Simulation summary

Calculations on C13H9ClN4OS (space group P-1, #2) with r2SCAN+rVV10 yield a CBM effective mass of 6.00 mₑ.

With r2SCAN meta-GGA, we obtain for CsB5O8 (space group P21/c, #14) a CBM effective mass of 0.55 mₑ.

With r2SCAN+rVV10, we obtain for Tb7PtI12 (space group R-3, #148) a CBM effective mass of 0.86 mₑ.

Calculations on (NH4)4P4S8·2H2O (space group Pbam) with r2SCAN+rVV10 yield a CBM effective mass of 3.00 mₑ.

With r2SCAN+rVV10, we obtain for K3Bi2ScS6 (space group C2/m, #12) a CBM effective mass of 0.62 mₑ.

Calculations on BiMg30NiO32 (space group Pmmm, #47) with r2SCAN+U yield a CBM effective mass of 0.60 mₑ.

Calculations on LiTiCoGe (space group F-43m, #216) with r2SCAN meta-GGA yield a CBM effective mass of 4.80 mₑ.

Calculations on KCeGaS4 (space group P21/m) with r2SCAN+rVV10 yield a CBM effective mass of 34.00 mₑ.

Calculations on KLaSiSe4 (space group P21) with r2SCAN+rVV10 yield a CBM effective mass of 1.30 mₑ.

Calculations on In(SeO3)(OH) (space group P-1, #2) with r2SCAN meta-GGA yield a CBM effective mass of 1.50 mₑ.

Calculations on LaAt3 (space group Cmcm, #63) with r2SCAN+rVV10 yield a CBM effective mass of 1.40 mₑ.

Calculations on GeO2 (space group Cc, #9) with r2SCAN meta-GGA yield a CBM effective mass of 0.49 mₑ.

Calculations on Cs2MgCd2Te4 (space group C2/m, #12) with r2SCAN+rVV10 yield a CBM effective mass of 0.55 mₑ.

With r2SCAN+rVV10, we obtain for C17H14N2O3 (space group P-1, #2) a CBM effective mass of 4.10 mₑ.

With r2SCAN meta-GGA, we obtain for Ba3Ti2O7 (space group I4/mmm, #139) a CBM effective mass of 0.72 mₑ.

Calculations on C15H11AsOS2 (space group Cc, #9) with r2SCAN+rVV10 yield a CBM effective mass of 2.40 mₑ.

With r2SCAN+rVV10, we obtain for CsInSnI4 (space group I4mm, #107) a CBM effective mass of 0.21 mₑ.

With r2SCAN meta-GGA, we obtain for CuPtTaO6 (space group P42nm, #102) a CBM effective mass of 6.10 mₑ.

With r2SCAN+rVV10, we obtain for RbAuTe (space group Pmma, #51) a CBM effective mass of 0.41 mₑ.

With r2SCAN meta-GGA, we obtain for Cs2CdF4 (space group I4/mmm) a CBM effective mass of 0.50 mₑ.

With r2SCAN meta-GGA, we obtain for La3BO3N2 (space group Pnma) a CBM effective mass of 0.66 mₑ.

With r2SCAN+rVV10, we obtain for NbI2F2 (space group Immm) a CBM effective mass of 4.10 mₑ.

Calculations on tetragonal Rb2TeBr6 (space group I4/m) with r2SCAN+rVV10 yield a CBM effective mass of 0.48 mₑ.

Calculations on TeSeI2 (space group Cm, #8) with r2SCAN+rVV10 yield a CBM effective mass of 0.35 mₑ.

With r2SCAN meta-GGA, we obtain for YBi(AsO4)2 (space group I-4m2) a CBM effective mass of 0.60 mₑ.

Calculations on AgGaCl4 (space group P-42c, #112) with r2SCAN+rVV10 yield a CBM effective mass of 0.47 mₑ.

Calculations on M-type LuTaO4 with r2SCAN meta-GGA yield a CBM effective mass of 1.70 mₑ.

Calculations on Ba2Fe3HP6O22 (space group P-1, #2) with r2SCAN+U yield a CBM effective mass of 44.00 mₑ.

With r2SCAN+rVV10, we obtain for Bi2Se3 (space group R-3c, #167) a CBM effective mass of 0.25 mₑ. As measured, Bi2Se3 (R-3m) has an electron mass of 0.155 m_e.

Calculations on MgSeO4 (space group Cmce, #64) with r2SCAN meta-GGA yield a CBM effective mass of 0.47 mₑ.

Calculations on Ag2FeF5 (space group Immm, #71) with r2SCAN+U yield a CBM effective mass of 16.00 mₑ.

Calculations on Na5SbO5 (space group C2/c, #15) with r2SCAN meta-GGA yield a CBM effective mass of 0.44 mₑ.